r2SCAN gives MgGa [P4/mmm] a spectral width of the indefinite-permittivity range of 0.15 eV and an interband ε2 averaged over 800–2500 nm of 19.
r2SCAN predicts that Sr2Ir4InSb3 [P-4m2] has a spectral width of the indefinite-permittivity range of 0.00 eV and an interband ε2 averaged over 800–2500 nm of 37.
r2SCAN gives Ti6Mo5Ni [Cmmm] a spectral width of the indefinite-permittivity range of 0.00 eV and an interband ε2 averaged over 800–2500 nm of 62.
r2SCAN predicts that Sc2Ni2Al [Immm] has a spectral width of the indefinite-permittivity range of 0.00 eV and an interband ε2 averaged over 800–2500 nm of 30.
r2SCAN predicts that CaAg4In2 [R-3m] has a spectral width of the indefinite-permittivity range of 0.00 eV and an interband ε2 averaged over 800–2500 nm of 45.
r2SCAN predicts that Ni3Ga2 [R-3m] has a spectral width of the indefinite-permittivity range of 0.00 eV and an interband ε2 averaged over 800–2500 nm of 33.
r²SCAN+rVV10 gives Pd2IrTe6 [C2/m] a spectral width of the indefinite-permittivity range of 0.00 eV and an interband ε2 averaged over 800–2500 nm of 27.
r2SCAN predicts that Ti2Ta2Pt [I4/mmm] has a spectral width of the indefinite-permittivity range of 0.00 eV and an interband ε2 averaged over 800–2500 nm of 52.
r2SCAN predicts that Y3Ni7Ge4 [C2/m] has a spectral width of the indefinite-permittivity range of 0.00 eV and an interband ε2 averaged over 800–2500 nm of 39.
r2SCAN gives Ca2AuSi [P21/m] a spectral width of the indefinite-permittivity range of 0.12 eV and an interband ε2 averaged over 800–2500 nm of 18.
r2SCAN predicts that YRuCu [Imma] has a spectral width of the indefinite-permittivity range of 0.00 eV and an interband ε2 averaged over 800–2500 nm of 41.
r²SCAN+rVV10 gives Y6BiAs2Se3 [C2/m] a spectral width of the indefinite-permittivity range of 0.00 eV and an interband ε2 averaged over 800–2500 nm of 10.
r2SCAN gives Ag4ZnGa2 [Immm] a spectral width of the indefinite-permittivity range of 0.00 eV and an interband ε2 averaged over 800–2500 nm of 55.
r2SCAN predicts that Mg4NiPd2 [R-3m] has a spectral width of the indefinite-permittivity range of 0.00 eV and an interband ε2 averaged over 800–2500 nm of 34.
r2SCAN gives Sr2MgPd3Al4 [P-4m2] a spectral width of the indefinite-permittivity range of 0.00 eV and an interband ε2 averaged over 800–2500 nm of 34.
r²SCAN+rVV10 predicts that LaSnOSe2 [P4/nmm] has a spectral width of the indefinite-permittivity range of 0.78 eV and an interband ε2 averaged over 800–2500 nm of 2.7.
r2SCAN predicts that Ca3Pd2Zn2P4 [P-3m1] has a spectral width of the indefinite-permittivity range of 0.47 eV and an interband ε2 averaged over 800–2500 nm of 5.1.
r2SCAN gives HfCu2Zn10 [Fmmm] a spectral width of the indefinite-permittivity range of 0.00 eV and an interband ε2 averaged over 800–2500 nm of 46.
r2SCAN gives ScZr5Ir6 [C2/m] a spectral width of the indefinite-permittivity range of 0.00 eV and an interband ε2 averaged over 800–2500 nm of 36.
r2SCAN gives IrCuAl2 [Cmme] a spectral width of the indefinite-permittivity range of 0.00 eV and an interband ε2 averaged over 800–2500 nm of 6.8.
r2SCAN predicts that Ag2Zn4Ga5 [C2/m] has a spectral width of the indefinite-permittivity range of 0.00 eV and an interband ε2 averaged over 800–2500 nm of 91.
r2SCAN predicts that Hf3Pd [Cmcm] has a spectral width of the indefinite-permittivity range of 0.00 eV and an interband ε2 averaged over 800–2500 nm of 43.
r2SCAN predicts that Y4TeSe2S [P2/m] has a spectral width of the indefinite-permittivity range of 0.69 eV and an interband ε2 averaged over 800–2500 nm of 23.
r²SCAN+U gives AgNi2AuO4 [P-6m2] a spectral width of the indefinite-permittivity range of 0.00 eV and an interband ε2 averaged over 800–2500 nm of 7.6.
r2SCAN predicts that SrNiPdZn [R3m] has a spectral width of the indefinite-permittivity range of 0.00 eV and an interband ε2 averaged over 800–2500 nm of 17.
r²SCAN+rVV10 gives ZrAs2Se [P4mm] a spectral width of the indefinite-permittivity range of 0.78 eV and an interband ε2 averaged over 800–2500 nm of 27.
r2SCAN predicts that Zr2Pt4Zn3 [C2/m] has a spectral width of the indefinite-permittivity range of 0.00 eV and an interband ε2 averaged over 800–2500 nm of 34.
r2SCAN gives YAu4Sn2 [R-3m] a spectral width of the indefinite-permittivity range of 0.00 eV and an interband ε2 averaged over 800–2500 nm of 53.
r2SCAN gives BaPt5Ga3 [Cmcm] a spectral width of the indefinite-permittivity range of 0.00 eV and an interband ε2 averaged over 800–2500 nm of 42.
r2SCAN predicts that Y3Pd2Ga4 [C2/m] has a spectral width of the indefinite-permittivity range of 0.00 eV and an interband ε2 averaged over 800–2500 nm of 36.
r2SCAN predicts that Mg5Sn2 [Ibam] has a spectral width of the indefinite-permittivity range of 0.00 eV and an interband ε2 averaged over 800–2500 nm of 34.
r2SCAN gives Ir2ZnGa2 [P4/mbm] a spectral width of the indefinite-permittivity range of 0.00 eV and an interband ε2 averaged over 800–2500 nm of 30.